Computed values

r2SCAN+SOC gives a neutral Al vacancy (next to 6 Al and 6 Nb) in Nb2MoAlC2 (space group P3m1) (48-atom cell, from the pure elements) (remark: doubtful: it includes the strain energy of another functional's geometry) a defect formation enthalpy ΔHf of 2.71 eV.
r2SCAN+rVV10 gives the (001) surface of SrO2 (space group Immm) (9.7 Å film) an EA of 1.25 eV.